Simulation summary

compound	case	functional	remark	ΔBE(F 1s) vs. F bonded to Xe in XeF2(g) [eV]	F 1s CLS in the initial-state approximation, relative to F bonded to Xe in isolated XeF2 molecules [eV]	final-state effect on the F 1s core-electron binding energy shift from F bonded to Xe in gaseous XeF2 [eV]
clean bixbyite In2O3(111) surface	F atom (bonded to 2 In of the surface) of reacted XeF2 (split into FXe (on O) and F (on In)), at a coverage of 0.56/nm²	r2SCAN ΔSCF on r2SCAN+rVV10 geometries	not checked against measurements; other products may be lower	-2.70	-1.38	-1.32